With r2SCAN+rVV10, we obtain for a neutral Al atom on Si's site in clean Si(001)-2×1, with its top two layers of Ge (2.36 nm² cell) (remark: this method missed its lab check; includes a rearrangement of the surface) a segregation energy from the ninth to the third atomic layer (under a dimer row), negative if favourable of -0.65 eV.
Calculations on a neutral Sn atom on Si's site in clean Si(001)-(2×1) with its surface layer replaced by Sb (2.36 nm² slab cell) with HSE06-D3(BJ)//r2SCAN+rVV10 (remark: r2SCAN+rVV10 missed its lab check; includes a rearrangement of the surface) yield a segregation energy from the ninth to the third atomic layer (under a dimer row), negative if favourable of 0.19 eV.
With HSE06-D3(BJ)//r2SCAN+rVV10, we obtain for a neutral S atom on Si's site in Si(001) surface with a 2×1 surface unit cell and Cl termination (2.36 nm² slab cell) (remark: r2SCAN+rVV10 missed its lab check; includes a rearrangement of the surface) a segregation energy from the ninth to the third atomic layer (under a dimer row), negative if favourable of -0.43 eV.
With rev-vdW-DF2//r2SCAN+rVV10, we obtain for a neutral Ga atom on Si's site in clean Si(001) 2×1 surface terminated by two atomic layers of Ge (2.36 nm² slab cell) (remark: r2SCAN+rVV10 missed its lab check; includes a rearrangement of the surface) a segregation energy from the ninth to the third atomic layer (under a dimer row), negative if favourable of -0.30 eV.